* Fe6AlGaB in P-6: MS-B86bl (remark: doubtful: it includes the strain energy of another functional's geometry) formation energy per atom -0.19 eV/atom